Calculated properties

NH3 adsorbed on N/Ti-terminated TiN(100)
functional: rev-vdW-DF2
closest N(ads)–Ti(surf) contact: 2.29 Å
intramolecular N–H bond length of the adsorbed species: 1.02 Å